Computed values

Calculations on gaseous Sb(SiMe3)⁺ (doublet, rearranged, cation of: (trimethylsilyl)antimony) with ωB97X-D3(BJ) yield a charge on the Sb atom from Hirshfeld population analysis (HPA) of 0.39 e and a net Hirshfeld spin population at the Sb site of 0.88.
With ωB97X-D3(BJ), we obtain for gaseous SbI⁻ (doublet, anion of: antimony monoiodide) a charge on the Sb atom from Hirshfeld population analysis (HPA) of -0.60 e, a charge on the I atom from Hirshfeld population analysis (HPA) of -0.40 e, a net Hirshfeld spin population at the Sb site of 0.93 and a net Hirshfeld spin population at the I site of 0.07.
With ωB97X-D3(BJ), we obtain for gaseous SbMe2(iPr) (name: isopropyldimethylantimony) a charge on the Sb atom from Hirshfeld population analysis (HPA) of 0.26 e, a q<sub>Hirshfeld</sub> per Me ligand of -0.09 e and a Hirshfeld (stockholder) charge of the propan-2-yl group of -0.07 e.
Calculations on gaseous SbI2⁺ (singlet, cation of: antimony diiodide) with ωB97X-D3(BJ) yield a charge on the Sb atom from Hirshfeld population analysis (HPA) of 0.63 e and a net charge on each I atom from Hirshfeld population analysis of 0.18 e.
Calculations on gaseous SbH2(tBu)⁺ (doublet, cation of: (tert-butyl)dihydridoantimony) with ωB97X-D3(BJ) yield a charge on the Sb atom from Hirshfeld population analysis (HPA) of 0.60 e, a Hirshfeld charge q per single-atom H ligand on the central Sb of 0.01 e, a q<sub>Hirshfeld</sub>(tBu) of 0.37 e, a net Hirshfeld spin population at the Sb site of 0.66, a Hirshfeld atomic spin population of each lone hydrogen atom on the central antimony of 0.03 and a Hirshfeld spin population on the tert-butyl ligand of 0.28.
Calculations on gaseous SbOCl2⁻ (singlet, anion of: dichlorooxoantimony) with ωB97X-D3(BJ) yield a charge on the Sb atom from Hirshfeld population analysis (HPA) of 0.30 e, a charge on the O atom from Hirshfeld population analysis (HPA) of -0.57 e and a net charge on each Cl atom from Hirshfeld population analysis of -0.37 e.
With ωB97X-D3(BJ), we obtain for gaseous SbH2(NMe2) (name: (dimethylamido)dihydridoantimony) a charge on the Sb atom from Hirshfeld population analysis (HPA) of 0.29 e, a minimum Hirshfeld atomic charge among terminal H atoms on the central Sb of -0.07 e, a highest Hirshfeld atomic charge of a terminal hydrogen bound to the central antimony of -0.06 e and a Hirshfeld charge on the NMe2 ligand of -0.16 e.
Calculations on gaseous Sb(NH2)⁻ (doublet, anion of: amidoantimony) with ωB97X-D3(BJ) yield a charge on the Sb atom from Hirshfeld population analysis (HPA) of -0.71 e, a q<sub>Hirshfeld</sub>(NH2 ligand) of -0.29 e, a net Hirshfeld spin population at the Sb site of 0.90 and a Hirshfeld spin density on the amido ligand of 0.10.
With ωB97X-D3(BJ), we obtain for gaseous SbF2Cl⁺ (doublet, cation of: chlorodifluoroantimony) a charge on the Sb atom from Hirshfeld population analysis (HPA) of 1.07 e, a net charge on each F atom from Hirshfeld population analysis of -0.12 e, a charge on the Cl atom from Hirshfeld population analysis (HPA) of 0.16 e, a net Hirshfeld spin population at the Sb site of 0.49, an integrated spin density on each F atom (Hirshfeld partitioning) of 0.11 and a net Hirshfeld spin population at the Cl site of 0.28.
Calculations on gaseous SbOF (name: fluorooxoantimony) with ωB97X-D3(BJ) yield a charge on the Sb atom from Hirshfeld population analysis (HPA) of 0.69 e, a charge on the O atom from Hirshfeld population analysis (HPA) of -0.42 e and a charge on the F atom from Hirshfeld population analysis (HPA) of -0.27 e.
Calculations on gaseous SbOF3⁺ (doublet, cation of: trifluorooxoantimony) with ωB97X-D3(BJ) yield a charge on the Sb atom from Hirshfeld population analysis (HPA) of 1.24 e, a charge on the O atom from Hirshfeld population analysis (HPA) of 0.02 e, a net charge on each F atom from Hirshfeld population analysis of -0.09 e, a net Hirshfeld spin population at the Sb site of 0.05, a net Hirshfeld spin population at the O site of 0.96 and an integrated spin density on each F atom (Hirshfeld partitioning) of -0.01.
Calculations on gaseous SbEt2⁺ (singlet, cation of: diethylantimony) with ωB97X-D3(BJ) yield a charge on the Sb atom from Hirshfeld population analysis (HPA) of 0.67 e, a least positive Hirshfeld charge on one ethyl ligand of 0.10 e and a most positive Hirshfeld charge on one ethyl ligand of 0.23 e.
With ωB97X-D3(BJ), we obtain for gaseous SbF3⁺ (doublet, cation of: antimony trifluoride) a charge on the Sb atom from Hirshfeld population analysis (HPA) of 1.26 e, a net charge on each F atom from Hirshfeld population analysis of -0.09 e, a net Hirshfeld spin population at the Sb site of 0.54 and an integrated spin density on each F atom (Hirshfeld partitioning) of 0.15.
Calculations on gaseous SbBr2 (name: antimony dibromide) with ωB97X-D3(BJ) yield a charge on the Sb atom from Hirshfeld population analysis (HPA) of 0.30 e, a net charge on each Br atom from Hirshfeld population analysis of -0.15 e, a net Hirshfeld spin population at the Sb site of 0.82 and an integrated spin density on each Br atom (Hirshfeld partitioning) of 0.09.
Calculations on gaseous SbH2(OiPr) (name: dihydrido(isopropoxo)antimony) with ωB97X-D3(BJ) yield a charge on the Sb atom from Hirshfeld population analysis (HPA) of 0.34 e, a Hirshfeld charge q per single-atom H ligand on the central Sb of -0.07 e and an isopropoxide ligand charge (Hirshfeld) of -0.20 e.
Calculations on gaseous Sb(OMe)3 (name: trimethoxoantimony) with ωB97X-D3(BJ) yield a charge on the Sb atom from Hirshfeld population analysis (HPA) of 0.61 e, a lowest charge on any coordinated methoxy group from Hirshfeld population analysis of -0.21 e and a highest sum of Hirshfeld atomic charges within one methoxide ligand of -0.20 e.
Calculations on gaseous SbFBr (name: bromofluoroantimony) with ωB97X-D3(BJ) yield a charge on the Sb atom from Hirshfeld population analysis (HPA) of 0.41 e, a charge on the F atom from Hirshfeld population analysis (HPA) of -0.26 e, a charge on the Br atom from Hirshfeld population analysis (HPA) of -0.14 e, a net Hirshfeld spin population at the Sb site of 0.86, a net Hirshfeld spin population at the F site of 0.06 and a net Hirshfeld spin population at the Br site of 0.09.
With ωB97X-D3(BJ), we obtain for gaseous SbCl3(NH3)⁻ (doublet, in loosely held pieces, anion of: amminetrichloroantimony) a charge on the Sb atom from Hirshfeld population analysis (HPA) of 0.22 e, a minimum Hirshfeld charge on a single Cl atom of -0.45 e, a maximum Hirshfeld partial charge among the Cl atoms of -0.25 e, a net Hirshfeld spin population at the Sb site of 0.81, a lowest Hirshfeld spin population on a single Cl atom of 0.05 and a highest chlorine atomic spin population (Hirshfeld) of 0.06.
With ωB97X-D3(BJ), we obtain for gaseous Sb(SiMe3)⁻ (doublet, anion of: (trimethylsilyl)antimony) a charge on the Sb atom from Hirshfeld population analysis (HPA) of -0.64 e, a Hirshfeld charge on the trimethylsilyl ligand of -0.37 e, a net Hirshfeld spin population at the Sb site of 0.88 and a Hirshfeld spin population on the trimethylsilyl ligand of 0.12.
With ωB97X-D3(BJ), we obtain for gaseous SbMe2(NHMe) (name: dimethyl(methylamido)antimony) a charge on the Sb atom from Hirshfeld population analysis (HPA) of 0.33 e, a least positive Hirshfeld (stockholder) charge on one coordinated methyl group of -0.10 e, a most positive Hirshfeld ligand charge q(CH3) of -0.09 e and a Hirshfeld charge on the methylamido ligand of -0.15 e.